DFT-r2SCAN gives Ag2GeTe3 (space group Cm, No. 8) an atomic volume of 31 A^3/atom.

DFT-PBEsol gives Ga3BN2P2 (space group P-4m2, No. 115) an atomic volume of 13 A^3/atom.

DFT-r2SCAN predicts that In3Cd2NaBa6 (space group Immm, No. 71) (-1% (010) biaxial strain) has an atomic volume of 39 A^3/atom.

PET-MAD-S 1.6+D3(BJ) (machine-learned potential) gives BSeF (space group P3m1) an atomic volume of 16 A^3/atom.

MACE-MPA-0 (machine-learned potential) predicts that Hf2Pd2LiAg (space group Amm2) has an atomic volume of 18 A^3/atom.

DFT-PBEsol predicts that NbV (space group Cmmm, No. 65) has an atomic volume of 15 A^3/atom.

DFT-r2SCAN gives Pb2Li2Se3 (space group C2/m, No. 12) an atomic volume of 26 A^3/atom.

PBE0 predicts that HgCd2MgTe4 (space group Pm, No. 6) has an atomic volume of 35 A^3/atom.

r²SCAN+D3(BJ) gives Zr3SeTe5 (space group P3m1) (-0.8% biaxial strain in the (0001) plane) an atomic volume of 30 A^3/atom.

MACE-MPA-0 (machine-learned potential) predicts that La2MnO4 (space group I4/mmm) (at 16 GPa) (remark: doubtful: it relaxed to a cell whose proportions differ from the given one's by over 8%) has an atomic volume of 14 A^3/atom.

rVV10 gives GaHgBr4 (space group P-1, No. 2) an atomic volume of 31 A^3/atom.

mBEEF gives Mg4SeTe3 (space group Cmmm) an atomic volume of 25 A^3/atom.

vdW-DF3-opt2 gives Al4NP3 (space group P3m1, No. 156) an atomic volume of 18 A^3/atom.

PET-OMat-S (machine-learned potential) gives Zn4MgS3Te2 (space group Imm2, No. 44) an atomic volume of 24 A^3/atom.

HSE06+D3(BJ) gives In3Te4 (space group R-3m, No. 166) (uniaxially strained by +0.75% along [1-100]) an atomic volume of 29 A^3/atom.

MACE-MPA-0 (machine-learned potential) predicts that V5Pt (space group Cmmm) has an atomic volume of 14 A^3/atom.